Calculated properties

Calculations on an In atom (neighbours O at 2.12, 2.13, 2.19, 2.22 and 2.26 Å; nearest metal Ga at 2.98 Å; 2.14 Å from the defect) at an O vacancy (charge +1; the missing O was bonded to 3 In; nearest metals In at 2.1 Å, In at 2.1 Å, In at 2.1 Å, Ga at 3.5 Å and In at 3.8 Å) in amorphous 3:1:1 indium-gallium-zinc oxide with LAK on r2SCAN geometries (remark: not checked against measurements; a learned potential made the glass; the isotropic part lacks core polarization; this form is never the stable one in HSE06) yield a ¹¹⁵In isotropic hyperfine coupling constant of 663 MHz, a ¹¹⁵In A-tensor principal value (smallest by absolute value) of 630 MHz, a ¹¹⁵In A-tensor principal value (middle by absolute value) of 633 MHz and a principal value of A(¹¹⁵In) with the largest magnitude of 725 MHz.
With LAK on r2SCAN geometries, we obtain for an In atom (neighbours O at 2.02, 2.09 and 2.16 Å; nearest metal In at 3.21 Å; 1.88 Å from the defect) with the most spin in its sphere at an O vacancy (charge +1; the missing O was bonded to 3 In; nearest metals In at 1.9 Å, In at 2.1 Å, In at 2.3 Å, In at 3.4 Å and In at 3.4 Å) in In-Ga-O in the amorphous phase (In:Ga at. ratio 2:1) (remark: not checked against measurements; a learned potential made the glass; the isotropic part lacks core polarization; this form is never the stable one in HSE06) a ¹¹⁵In isotropic hyperfine coupling constant of 2948 MHz, a ¹¹⁵In A-tensor principal value (smallest by absolute value) of 2859 MHz, a ¹¹⁵In A-tensor principal value (middle by absolute value) of 2865 MHz and a principal value of A(¹¹⁵In) with the largest magnitude of 3120 MHz.
With r²SCAN, we obtain for the metal with the most spin at an O vacancy holding one H (charge 0; with one electron trapped on metals) in low-density a-InGaZnO4 (ρ = 4.75 g/cm³) (remark: not checked against measurements; a learned potential made the glass; this method's Ga and In couplings were 30 to 70% too small in two measured radicals; the isotropic part lacks core polarization; such forms are almost never the stable ones; some sites may ionize in a larger cell) an isotropic ¹¹⁵In hyperfine coupling (mean over 9 sites where that is In) of 5973 MHz, a minimum isotropic ¹¹⁵In hyperfine coupling constant among 9 sites where that atom is In of 4287 MHz, a ¹¹⁵In isotropic hyperfine parameter a_iso (upper end of the range over 9 sites where that metal is In) of 7816 MHz, a scatter (1σ) of the isotropic ¹¹⁵In hyperfine coupling (over 9 sites where that is In) of 1269 MHz, an isotropic ¹¹⁵In hyperfine coupling (mean over the 4 sites where it's bonded to 3 O) of 6520 MHz and an isotropic ¹¹⁵In hyperfine coupling (mean over the 3 sites where it's bonded to 4 O) of 5606 MHz.
Calculations on an In atom (neighbours O at 2.12, 2.15, 2.16, 2.20, 2.25 and 2.49 Å; nearest metal Zn at 3.04 Å; 5.0 Å from the defect) at an O vacancy (charge +1; the missing O was bonded to 3 In; nearest metals In at 2.1 Å, In at 2.5 Å, In at 2.6 Å, In at 3.1 Å and In at 3.3 Å) in In-Zn-O in the amorphous phase (In:Zn at. ratio 5:1) with HSE06 on r2SCAN geometries (remark: not checked against measurements; a learned potential made the glass; it may ionize in a larger cell; this method's Ga and In couplings were 30 to 70% too small in two measured radicals; the isotropic part lacks core polarization; this form is never the stable one in HSE06) yield a ¹¹⁵In isotropic hyperfine coupling constant of 115 MHz, a ¹¹⁵In A-tensor principal value (smallest by absolute value) of 113 MHz, a ¹¹⁵In A-tensor principal value (middle by absolute value) of 114 MHz and a principal value of A(¹¹⁵In) with the largest magnitude of 117 MHz.
Calculations on an In atom (neighbours O at 2.02, 2.10, 2.16, 2.21 and 2.28 Å; nearest metal In at 2.97 Å; 4.62 Å from the defect) at an O vacancy (charge +1; the missing O was bonded to 2 In and 1 Ga; nearest metals Ga at 1.8 Å, In at 2.5 Å, In at 2.6 Å, Ga at 2.9 Å and In at 3.6 Å) in In-Ga-O in the amorphous phase (In:Ga at. ratio 3:1) with r²SCAN (remark: not checked against measurements; a learned potential made the glass; it may ionize in a larger cell; this method's Ga and In couplings were 30 to 70% too small in two measured radicals; the isotropic part lacks core polarization; this form is never the stable one in HSE06) yield a ¹¹⁵In isotropic hyperfine coupling constant of 89.4 MHz, a ¹¹⁵In A-tensor principal value (smallest by absolute value) of 88.1 MHz, a ¹¹⁵In A-tensor principal value (middle by absolute value) of 88.3 MHz and a principal value of A(¹¹⁵In) with the largest magnitude of 91.7 MHz.
With LAK on r2SCAN geometries, we obtain for an In atom (neighbours O at 2.05, 2.08, 2.11, 2.17 and 2.26 Å; nearest metal Zn at 3.23 Å; 4.68 Å from the defect) at an O vacancy (charge +1; the missing O was bonded to 1 In, 1 Ga and 1 Zn; nearest metals Ga at 1.6 Å, Zn at 1.7 Å, In at 2.3 Å, Zn at 3.4 Å and In at 3.5 Å) in amorphous 5:1:3 indium-gallium-zinc oxide (remark: not checked against measurements; a learned potential made the glass; it may ionize in a larger cell; the isotropic part lacks core polarization; this form is never the stable one in HSE06) a ¹¹⁵In isotropic hyperfine coupling constant of 90.0 MHz, a ¹¹⁵In A-tensor principal value (smallest by absolute value) of 85.0 MHz, a ¹¹⁵In A-tensor principal value (middle by absolute value) of 85.0 MHz and a principal value of A(¹¹⁵In) with the largest magnitude of 99.0 MHz.
Calculations on an In atom (neighbours O at 2.09, 2.14, 2.15 and 2.23 Å; nearest metal In at 3.17 Å; 1.87 Å from the defect) with the most spin in its sphere at an O vacancy (charge +1; the missing O was bonded to 3 In; nearest metals In at 1.9 Å, In at 2.0 Å, In at 2.9 Å, In at 3.6 Å and In at 3.7 Å) in amorphous In2O3 with LAK on r2SCAN geometries (remark: not checked against measurements; a learned potential made the glass; it may ionize in a larger cell; the isotropic part lacks core polarization; this form is never the stable one in HSE06) yield a ¹¹⁵In isotropic hyperfine coupling constant of 2282 MHz, a ¹¹⁵In A-tensor principal value (smallest by absolute value) of 2222 MHz, a ¹¹⁵In A-tensor principal value (middle by absolute value) of 2226 MHz and a principal value of A(¹¹⁵In) with the largest magnitude of 2399 MHz.
Calculations on an In atom (neighbours O at 2.05, 2.12, 2.18, 2.21, 2.30 and 2.55 Å; nearest metal Ga at 3.15 Å; 5.31 Å from the defect) at an O vacancy holding one H (charge 0; as H on metal; the missing O was bonded to 1 In and 3 Ga; nearest metals Ga at 2.1 Å, In at 2.1 Å, Ga at 2.3 Å, Ga at 2.4 Å and Ga at 3.3 Å) in In-Ga-O in the amorphous phase (In:Ga at. ratio 1:2) with r²SCAN (remark: not checked against measurements; a learned potential made the glass; this method's Ga and In couplings were 30 to 70% too small in two measured radicals; the isotropic part lacks core polarization; this form is never the stable one in HSE06) yield a ¹¹⁵In isotropic hyperfine coupling constant of 29.6 MHz, a ¹¹⁵In A-tensor principal value (smallest by absolute value) of 28.3 MHz, a ¹¹⁵In A-tensor principal value (middle by absolute value) of 28.5 MHz and a principal value of A(¹¹⁵In) with the largest magnitude of 31.9 MHz.
With LAK on r2SCAN geometries, we obtain for an In atom (neighbours O at 2.10, 2.11, 2.16, 2.24 and 2.25 Å; nearest metal Zn at 3.12 Å; 4.42 Å from the defect) at an O vacancy (charge +1; the missing O was bonded to 2 Ga and 2 Zn; nearest metals Ga at 1.8 Å, Ga at 1.9 Å, Zn at 2.5 Å, Zn at 2.7 Å and Zn at 3.3 Å) in amorphous 1:1:4 indium-gallium-zinc oxide (remark: not checked against measurements; a learned potential made the glass; it may ionize in a larger cell; the isotropic part lacks core polarization; this form is never the stable one in HSE06) a ¹¹⁵In isotropic hyperfine coupling constant of 288 MHz, a ¹¹⁵In A-tensor principal value (smallest by absolute value) of 282 MHz, a ¹¹⁵In A-tensor principal value (middle by absolute value) of 282 MHz and a principal value of A(¹¹⁵In) with the largest magnitude of 302 MHz.
With LAK on r2SCAN geometries, we obtain for an In atom (neighbours O at 2.05, 2.07, 2.23 and 2.52 Å; nearest metal Ga at 2.96 Å; 2.4 Å from the defect) with the most spin in its sphere at an O vacancy holding one H (charge 0; as H on metal; the missing O was bonded to 2 In, 1 Ga and 1 Zn; nearest metals Ga at 1.9 Å, In at 2.4 Å, Zn at 2.5 Å, In at 2.6 Å and In at 3.6 Å) in amorphous In-Ga-Zn oxide (In:Ga:Zn = 3:2:1) (remark: not checked against measurements; a learned potential made the glass; it may ionize in a larger cell; the isotropic part lacks core polarization; this form is never the stable one in HSE06) a ¹¹⁵In isotropic hyperfine coupling constant of 5305 MHz, a ¹¹⁵In A-tensor principal value (smallest by absolute value) of 5196 MHz, a ¹¹⁵In A-tensor principal value (middle by absolute value) of 5200 MHz and a principal value of A(¹¹⁵In) with the largest magnitude of 5519 MHz.
Calculations on an In atom (neighbours O at 2.13, 2.22, 2.24, 2.42 and 2.43 Å; H at 1.88 Å; nearest metal Zn at 3.10 Å; 1.88 Å from the defect) at an O vacancy holding one H (charge 0; as H on metal; the missing O was bonded to 2 In and 2 Zn; nearest metals In at 1.9 Å, Zn at 2.0 Å, Zn at 2.2 Å, In at 2.7 Å and Zn at 3.5 Å) in amorphous 1:1:2 indium-gallium-zinc oxide with r²SCAN (remark: not checked against measurements; a learned potential made the glass; this method's Ga and In couplings were 30 to 70% too small in two measured radicals; the isotropic part lacks core polarization; this form is never the stable one in HSE06) yield a ¹¹⁵In isotropic hyperfine coupling constant of 242 MHz, a ¹¹⁵In A-tensor principal value (smallest by absolute value) of 234 MHz, a ¹¹⁵In A-tensor principal value (middle by absolute value) of 234 MHz and a principal value of A(¹¹⁵In) with the largest magnitude of 259 MHz.
Calculations on an In atom (neighbours O at 2.12, 2.20, 2.22, 2.25, 2.28 and 2.33 Å; nearest metal Zn at 3.15 Å; 4.9 Å from the defect) at an O vacancy (charge +1; the missing O was bonded to 2 In and 2 Ga; nearest metals In at 2.0 Å, In at 2.4 Å, Ga at 2.4 Å, Ga at 2.7 Å and Zn at 3.1 Å) in amorphous 2:3:1 indium-gallium-zinc oxide with r²SCAN (remark: not checked against measurements; a learned potential made the glass; it may ionize in a larger cell; this method's Ga and In couplings were 30 to 70% too small in two measured radicals; the isotropic part lacks core polarization; this form is never the stable one in HSE06) yield a ¹¹⁵In isotropic hyperfine coupling constant of 150 MHz, a ¹¹⁵In A-tensor principal value (smallest by absolute value) of 149 MHz, a ¹¹⁵In A-tensor principal value (middle by absolute value) of 149 MHz and a principal value of A(¹¹⁵In) with the largest magnitude of 153 MHz.
Calculations on an In atom (neighbours O at 2.01, 2.09, 2.12 and 2.18 Å; nearest metal Zn at 2.92 Å; 2.03 Å from the defect) at an O vacancy (charge +1; the missing O was bonded to 2 In, 1 Ga and 1 Zn; nearest metals Ga at 1.8 Å, In at 2.0 Å, Zn at 2.4 Å, In at 2.7 Å and In at 3.6 Å) in amorphous In-Ga-Zn oxide (In:Ga:Zn = 5:1:6) with r²SCAN (remark: not checked against measurements; a learned potential made the glass; this method's Ga and In couplings were 30 to 70% too small in two measured radicals; the isotropic part lacks core polarization; this form is never the stable one in HSE06) yield a ¹¹⁵In isotropic hyperfine coupling constant of 680 MHz, a ¹¹⁵In A-tensor principal value (smallest by absolute value) of 631 MHz, a ¹¹⁵In A-tensor principal value (middle by absolute value) of 647 MHz and a principal value of A(¹¹⁵In) with the largest magnitude of 762 MHz.
Calculations on an In atom (neighbours O at 2.07, 2.10, 2.11, 2.12 and 2.39 Å; nearest metal Ga at 3.08 Å; 6.15 Å from the defect) at an O vacancy holding one H (charge 0; as H on metal; the missing O was bonded to 3 Ga; nearest metals Ga at 1.8 Å, Ga at 2.0 Å, Ga at 2.7 Å, Ga at 3.1 Å and Ga at 3.4 Å) in In-Ga-O in the amorphous phase (In:Ga at. ratio 1:5) with LAK on r2SCAN geometries (remark: not checked against measurements; a learned potential made the glass; the isotropic part lacks core polarization; this form is never the stable one in HSE06) yield a ¹¹⁵In isotropic hyperfine coupling constant of 143 MHz, a ¹¹⁵In A-tensor principal value (smallest by absolute value) of 140 MHz, a ¹¹⁵In A-tensor principal value (middle by absolute value) of 142 MHz and a principal value of A(¹¹⁵In) with the largest magnitude of 147 MHz.
With LAK on r2SCAN geometries, we obtain for an In atom (neighbours O at 2.11, 2.18, 2.23, 2.23, 2.27 and 2.27 Å; nearest metal In at 3.15 Å; 4.1 Å from the defect) at an O vacancy (charge +1; the missing O was bonded to 2 In, 1 Ga and 1 Zn; nearest metals Ga at 1.8 Å, In at 2.3 Å, In at 2.4 Å, Zn at 2.5 Å and Ga at 3.2 Å) in amorphous 2:1:3 indium-gallium-zinc oxide (remark: not checked against measurements; a learned potential made the glass; it may ionize in a larger cell; the isotropic part lacks core polarization; this form is never the stable one in HSE06) a ¹¹⁵In isotropic hyperfine coupling constant of 137 MHz, a ¹¹⁵In A-tensor principal value (smallest by absolute value) of 136 MHz, a ¹¹⁵In A-tensor principal value (middle by absolute value) of 137 MHz and a principal value of A(¹¹⁵In) with the largest magnitude of 139 MHz.
Calculations on an In atom (neighbours O at 2.09, 2.14, 2.24, 2.25, 2.37 and 2.39 Å; nearest metal Ga at 3.14 Å; 4.68 Å from the defect) at an O vacancy (charge +1; the missing O was bonded to 1 In, 2 Ga and 1 Zn; nearest metals Ga at 1.8 Å, In at 2.3 Å, Zn at 2.7 Å, Ga at 2.8 Å and Zn at 3.2 Å) in amorphous 1:4:1 indium-gallium-zinc oxide with LAK on r2SCAN geometries (remark: not checked against measurements; a learned potential made the glass; the isotropic part lacks core polarization; this form is never the stable one in HSE06) yield a ¹¹⁵In isotropic hyperfine coupling constant of 70.5 MHz, a ¹¹⁵In A-tensor principal value (smallest by absolute value) of 69.7 MHz, a ¹¹⁵In A-tensor principal value (middle by absolute value) of 69.9 MHz and a principal value of A(¹¹⁵In) with the largest magnitude of 71.8 MHz.